DFT results

GGA-PBEsol gives the (10-10) L11 PtAg surface (6.5 Å film) a work function of 5.17 eV.

r²SCAN predicts that the (001) delta′-Ti2N surface (6.6 Å film) has a work function of 3.59 eV.

GGA-PBEsol predicts that the (110) TiMoN surface (Imma, orthorhombic) (4.5 Å film) has a work function of 3.70 eV.

GGA-PBE gives the (10-10) surface of ZrN (P63/mmc) (11.0 Å film) a work function of 3.41 eV. When ZrN (Fm-3m) is measured, the work function is 3.9 eV.

DFT-LDA predicts that the (001) surface of fcc Ir (Fm-3m) (13.4 Å film) has a work function of 5.65 eV. Experimentally, it has a work function of 5.67 eV (fcc, single crystal, (001) face).

GGA-PBE gives a film, in (111) orientation, of Al3Ag (about 9 Å thick, with In for the outermost Ag) a work function of 3.98 eV.

GGA-PBE predicts that the (10-10) Ta2NbN3 surface (P-62c, hexagonal) (13.6 Å film) has a work function of 4.50 eV.

GGA-PBE gives a two-dimensional crystal of HfSn2STe3Se2 (remark: doubtful) a work function of 5.10 eV.

rVV10 gives a two-dimensional crystal of BiScSTe2 (R3m, rhombohedral) (2 layers) (remark: doubtful) a work function of 5.86 eV.

GGA-PBE gives the (100) surface of Zr2Si (I4/mcm) (13.1 Å film) a work function of 2.83 eV.

GGA-PBEsol predicts that the (110) WMoGeSi3 surface (P4mm, tetragonal) (6.8 Å film) has a work function of 4.38 eV.

GGA-PBEsol predicts that the (11-20) InGaTe2 surface (R-3m, rhombohedral) (8.5 Å film) has a work function of 4.62 eV.